According to DFT-r2SCAN, an In atom (bonded to 6 O at 2.05 to 2.54 Å) in amorphous InGaO_x (In/Ga = 2/1) (defect-free, melt-quenched sample 3) (remark: such values missed their lab check, which had only other elements; a learned potential made the glass) has a nuclear quadrupole interaction constant C_Q(¹¹⁵In) of -234 MHz and an electric-field-gradient (EFG) asymmetry η of 0.58. At the DFT-r2SCAN level, an In atom (bonded to 6 O at 2.13 to 2.32 Å) in amorphous InGaO_x (In/Ga = 1/5) (defect-free, melt-quenched sample 8) (remark: such values missed their lab check, which had only other elements; a learned potential made the glass) shows a nuclear quadrupole interaction constant C_Q(¹¹⁵In) of -138 MHz and an electric-field-gradient (EFG) asymmetry η of 0.58. According to LAK on r2SCAN geometries, an In atom (with a share of the trapped electrons; neighbours O at 2.09, 2.23, 2.31 and 2.42 Å; nearest metal Zn at 2.79 Å; 1.69 Å from the defect) at an O vacancy with one H 2.7 Å away (charge -1; as H on metal; the missing O was bonded to 2 In and 1 Zn; the metals nearest to the vacant site are Zn at 1.7 Å, In at 1.7 Å, In at 2.3 Å, Zn at 3.2 Å and In at 3.3 Å) in a-InGaZnO4 at a low density of 5.53 g/cm³ (remark: such values missed their lab check, which had only other elements; a learned potential made the glass; metals trap two of the electrons, and in HSE06 such forms are almost never as stable as charge +1) has a nuclear quadrupole interaction constant C_Q(¹¹⁵In) of -240 MHz and an electric-field-gradient (EFG) asymmetry η of 0.60. According to LAK on r2SCAN geometries, an In atom (bonded to 5 O; 3.92 Å from the defect) at interstitial H (charge -1; as a hydroxyl; nearest metals In at 2.7 Å, In at 2.8 Å, In at 2.9 Å, In at 3.2 Å and In at 3.7 Å) in amorphous In2O3 (remark: such values missed their lab check, which had only other elements; a learned potential made the glass; metals trap two of the electrons, and in HSE06 such forms are almost never as stable as charge +1) has a nuclear quadrupole interaction constant C_Q(¹¹⁵In) of -141 MHz. At the LAK on r2SCAN geometries level, an In atom (bonded to 5 O and 1 H; to 5 O without the defect; 2.07 Å from the defect) at an O vacancy holding one H (charge -1; as H on metal; the missing O was bonded to 3 In and 1 Zn; nearest metals In at 1.6 Å, In at 2.0 Å, Zn at 2.1 Å, In at 2.7 Å and In at 3.4 Å) in amorphous In-Ga-Zn oxide (In:Ga:Zn = 5:1:3) (remark: such values missed their lab check, which had only other elements; a learned potential made the glass; it may ionize in a larger cell; metals trap two of the electrons, and in HSE06 such forms are almost never as stable as charge +1) shows a nuclear quadrupole interaction constant C_Q(¹¹⁵In) of -130 MHz. According to HSE06 on r2SCAN geometries, an In atom (bonded to 5 O at 2.09 to 2.32 Å) in amorphous InGaO_x (In/Ga = 1/2) (defect-free, melt-quenched sample 5) (remark: such values missed their lab check, which had only other elements; a learned potential made the glass; the sign means little, as η is near 1) has a nuclear quadrupole interaction constant C_Q(¹¹⁵In) of 209 MHz. At the HSE06 on r2SCAN geometries level, an In atom (bonded to 5 O; 3.73 Å from the defect) at an O vacancy holding one H (charge -1; as H on metal; the missing O was bonded to 2 Ga; nearest metals Ga at 1.9 Å, Ga at 2.3 Å, Zn at 2.6 Å, Ga at 2.9 Å and Zn at 3.0 Å) in amorphous 1:4:1 indium-gallium-zinc oxide (remark: such values missed their lab check, which had only other elements; a learned potential made the glass; metals trap two of the electrons, and in HSE06 such forms are almost never as stable as charge +1) shows a nuclear quadrupole interaction constant C_Q(¹¹⁵In) of 192 MHz. At the LAK on r2SCAN geometries level, an In atom (bonded to 5 O and 1 H; to 6 O without the defect; 1.92 Å from the defect) at an O vacancy holding two H (charge 0; as two H on metals; the missing O was bonded to 2 In and 2 Ga; nearest metals Ga at 1.6 Å, Ga at 1.9 Å, In at 2.9 Å, In at 3.4 Å and In at 3.5 Å) in amorphous In-Ga-Zn oxide (In:Ga:Zn = 3:2:1) (remark: such values missed their lab check, which had only other elements; a learned potential made the glass; includes a lasting rearrangement of the glass) shows a nuclear quadrupole interaction constant C_Q(¹¹⁵In) of -279 MHz. At the DFT-r2SCAN level, an In atom (bonded to 7 O at 2.10 to 2.53 Å) in amorphous InZnO_x (In/Zn = 5/1) (defect-free, melt-quenched sample 6) (remark: such values missed their lab check, which had only other elements; a learned potential made the glass) shows a nuclear quadrupole interaction constant C_Q(¹¹⁵In) of -272 MHz and an electric-field-gradient (EFG) asymmetry η of 0.30. At the LAK on r2SCAN geometries level, an In atom (bonded to 6 O; 2.93 Å from the defect) at an O vacancy holding two H (charge 0; as two H on metals; the missing O was bonded to 2 In and 1 Ga; nearest metals In at 1.8 Å, Ga at 2.0 Å, In at 2.9 Å, Zn at 3.1 Å and In at 3.3 Å) in amorphous In-Ga-Zn oxide (In:Ga:Zn = 3:1:1) (remark: such values missed their lab check, which had only other elements; a learned potential made the glass; includes a lasting rearrangement of the glass) shows a nuclear quadrupole interaction constant C_Q(¹¹⁵In) of 152 MHz. At the LAK on r2SCAN geometries level, an In atom (neighbours O at 2.06, 2.13, 2.16 and 2.19 Å; H at 1.87 Å; nearest metal Ga at 3.14 Å; 1.87 Å from the defect) at interstitial H (charge -1; as H on metal; nearest metals In at 1.9 Å, In at 2.0 Å, Ga at 2.7 Å, In at 3.2 Å and In at 3.2 Å) in amorphous InGaO_x (In/Ga = 3/1) (remark: such values missed their lab check, which had only other elements; a learned potential made the glass; usually not the lowest form at this charge; includes a lasting rearrangement of the glass; the sign means little, as η is near 1) shows a nuclear quadrupole interaction constant C_Q(¹¹⁵In) of 314 MHz and an electric-field-gradient (EFG) asymmetry η of 0.98. At the HSE06 on r2SCAN geometries level, an In atom (bonded to 6 O; 3.80 Å from the defect) at interstitial H (charge -1; as H on metal; nearest metals Zn at 1.6 Å, In at 1.9 Å, Zn at 2.2 Å, In at 3.2 Å and In at 3.2 Å) in amorphous InZnO_x (In/Zn = 1/1) (remark: such values missed their lab check, which had only other elements; a learned potential made the glass; usually not the lowest form at this charge) shows a nuclear quadrupole interaction constant C_Q(¹¹⁵In) of -75 MHz. According to HSE06 on r2SCAN geometries, an In atom (bonded to 6 O; to 5 O without the defect; 2.64 Å from the defect) at interstitial H (charge -1; as a hydroxyl; nearest metals Ga at 2.6 Å, In at 2.6 Å, In at 2.6 Å, Ga at 3.1 Å and In at 3.2 Å) in amorphous In-Ga oxide (In:Ga = 1:1) (remark: such values missed their lab check, which had only other elements; a learned potential made the glass; it may ionize in a larger cell; metals trap two of the electrons, and in HSE06 such forms are almost never as stable as charge +1; includes a lasting rearrangement of the glass) has a nuclear quadrupole interaction constant C_Q(¹¹⁵In) of 124 MHz. At the HSE06 on r2SCAN geometries level, an In atom (bonded to 5 O; to 6 O without the defect; 3.63 Å from the defect) at interstitial H (charge -1; as H on metal; nearest metals In at 1.8 Å, In at 2.1 Å, Ga at 2.7 Å, Ga at 2.8 Å and In at 3.2 Å) in amorphous 2:3:1 indium-gallium-zinc oxide (remark: such values missed their lab check, which had only other elements; a learned potential made the glass; the structure isn't a minimum in HSE06; usually not the lowest form at this charge; includes a lasting rearrangement of the glass) shows a nuclear quadrupole interaction constant C_Q(¹¹⁵In) of 211 MHz. According to LAK on r2SCAN geometries, an In atom (bonded to 6 O; 3.71 Å from the defect) at an O vacancy (charge +2; the missing O was bonded to 1 In, 1 Ga and 2 Zn; nearest metals Zn at 2.2 Å, Ga at 2.3 Å, Zn at 2.4 Å, In at 2.6 Å and Zn at 3.4 Å) in amorphous 2:1:3 indium-gallium-zinc oxide (remark: such values missed their lab check, which had only other elements; a learned potential made the glass) has a nuclear quadrupole interaction constant C_Q(¹¹⁵In) of -225 MHz. At the DFT-r2SCAN level, an In atom (bonded to 6 O; 3.91 Å from the defect) at two interstitial H from a split H2 (charge 0; as one H on metal and a hydroxyl; the metals nearest to either H are Zn at 1.8 Å, In at 2.0 Å, Zn at 2.5 Å, In at 2.6 Å and In at 2.6 Å) in amorphous InZnO_x (In/Zn = 2/1) (remark: such values missed their lab check, which had only other elements; a learned potential made the glass) shows a nuclear quadrupole interaction constant C_Q(¹¹⁵In) of 218 MHz and an electric-field-gradient (EFG) asymmetry η of 0.57. According to DFT-r2SCAN, an In atom (bonded to 5 O; 1.96 Å from the defect) at an O vacancy (charge +2; the missing O was bonded to 3 In and 1 Zn; nearest metals In at 2.0 Å, Zn at 2.3 Å, In at 2.4 Å, In at 2.7 Å and In at 3.5 Å) in amorphous InZnO_x (In/Zn = 1/3) (remark: such values missed their lab check, which had only other elements; a learned potential made the glass; includes a lasting rearrangement of the glass) has a nuclear quadrupole interaction constant C_Q(¹¹⁵In) of 261 MHz and an electric-field-gradient (EFG) asymmetry η of 0.28. At the LAK on r2SCAN geometries level, an In atom (bonded to 6 O; 3.99 Å from the defect) at an O vacancy (charge 0; the missing O was bonded to 3 In and 1 Zn; nearest metals Zn at 1.6 Å, In at 2.1 Å, In at 2.3 Å, In at 2.8 Å and In at 2.9 Å) in amorphous 5:1:6 indium-gallium-zinc oxide (remark: such values missed their lab check, which had only other elements; a learned potential made the glass) shows a nuclear quadrupole interaction constant C_Q(¹¹⁵In) of 172 MHz. According to DFT-r2SCAN, an In atom (bonded to 6 O; 2.58 Å from the defect) at interstitial H (charge +1; as a hydroxyl; nearest metals Zn at 2.4 Å, Ga at 2.4 Å, In at 2.6 Å, In at 2.6 Å and In at 2.7 Å) in amorphous 1:2:1 indium-gallium-zinc oxide (remark: such values missed their lab check, which had only other elements; a learned potential made the glass) has a nuclear quadrupole interaction constant C_Q(¹¹⁵In) of 189 MHz and an electric-field-gradient (EFG) asymmetry η of 0.47. According to DFT-r2SCAN, an In atom (bonded to 5 O; 3.30 Å from the defect) at interstitial H (charge -1; as a hydroxyl; nearest metals In at 2.6 Å, In at 2.7 Å, In at 2.8 Å, Zn at 3.2 Å and In at 3.2 Å) in amorphous In-Ga-Zn oxide (In:Ga:Zn = 4:1:1) (remark: such values missed their lab check, which had only other elements; a learned potential made the glass; it may ionize in a larger cell; metals trap two of the electrons, and in HSE06 such forms are almost never as stable as charge +1) has a nuclear quadrupole interaction constant C_Q(¹¹⁵In) of 328 MHz and an electric-field-gradient (EFG) asymmetry η of 0.64. At the HSE06 on r2SCAN geometries level, an In atom (bonded to 6 O; 3.74 Å from the defect) at interstitial H (charge -1; as H on metal; nearest metals In at 1.9 Å, In at 2.2 Å, Ga at 2.9 Å, Zn at 2.9 Å and In at 3.1 Å) in amorphous In-Ga-Zn oxide (In:Ga:Zn = 10:1:1) (remark: such values missed their lab check, which had only other elements; a learned potential made the glass; usually not the lowest form at this charge) shows a nuclear quadrupole interaction constant C_Q(¹¹⁵In) of -214 MHz. According to HSE06 on r2SCAN geometries, an In atom (bonded to 5 O; 2.87 Å from the defect) at an O vacancy holding one H (charge +1; as H on metal; the missing O was bonded to 2 In and 2 Zn; nearest metals Zn at 2.0 Å, Zn at 2.0 Å, In at 2.2 Å, In at 2.9 Å and Zn at 3.2 Å) in amorphous InZnO_x (In/Zn = 1/5) (remark: such values missed their lab check, which had only other elements; a learned potential made the glass) has a nuclear quadrupole interaction constant C_Q(¹¹⁵In) of 258 MHz.